| formula | system | theory | remark | barrier height from the separately adsorbed reactants [eV] |
|---|---|---|---|---|
| reaction Ru(cymene)* + O* → Ru(cyclo[C(C(CH3)2)CHCHC(CH3)CHCH])* + OH* on Ru(0001) | cymene: p-cymene | optB88-vdW//rev-vdW-DF2 | the same calculation in rev-vdW-DF2 missed its lab check; the barrier may be too low, as DFT didn't follow the whole path | 1.44 |